DFT results

formula, space group, case, functional, remark, result, lab value
Ba(PF6)2, "P-4m2, no. 115", -, r2SCAN+rVV10, -, average volume per atom 15 Å^3/atom, -
Pb16Ti7SiO32, "Cm, no. 8", -, r2SCANh, -, net spin moment 0.0 Bohr magnetons per atom, -
(0001)-oriented GaSiTe surface, "R-3m, no. 166", -, r²SCAN, -, valence band maximum below the vacuum level 5.3 eV, -
C49 HfSi2, Cmcm, -, r²SCAN, -, density 8.02 g/cm3; decomposition energy (negative if stable) 12 meV/atom; cohesive energy (E_coh) 5.82 eV per atom; electronic density of states at the Fermi level N(EF) 0.21 per eV per atom, "density 8.03 g/cm³ (orthorhombic, theoretical (X-ray) density)"
Hf2Ga2Al, "Fdd2, no. 43", -, r²SCAN, -, computed E_gap 0.0 eV, -
Cu3PSe4, "P-43m, no. 215", -, r²SCAN, -, density 5.44 g/cm3; decomposition energy (negative if stable) 35 meV/atom; cohesive energy (E_coh) 3.32 eV per atom; electronic density of states at the Fermi level N(EF) 0.25 per eV per atom, -
HgCdSbBr, "Pmma, no. 51", -, r2SCAN+rVV10, -, formation enthalpy -0.4 eV per atom, -
CaIrO3-type Al2O3, Cmcm, (011) surface, "HSE06, as a correction to r2SCAN+rVV10", about 1.9 eV less on a face of like energy; a learned potential puts a cut that couldn't be used 0.32 J/m² lower; the crystal distorts in a learned potential, "HSE06-calculated ionization energy (IE) 9.35 eV; E_vac − E_CBM (HSE06, most stable face) 2.80 eV", Al2O3 (phase not stated): electron affinity 1.92 eV
ScGaN2, Pna21, -, PBEsol-1/2, -, Eg^dir − Eg (PBEsol-1/2) 0.03 eV, -
Cs6CaTe4, "P63mc, no. 186", -, r2SCAN+rVV10, -, bulk modulus 10 GPa, -
AgMg15Si16O48, "Cmm2, no. 35", -, HSEsol, the magnetic order is undecided, net spin moment 0.0 Bohr magnetons per atom, -
Mg2Si, "Fm-3m, no. 225", H interstitial (H(i)), "the study of a defect (r2SCAN, against HSE06's band edges)", -, ΔEf of the defect at midgap under optimal growth conditions for its formation 1.43 eV, -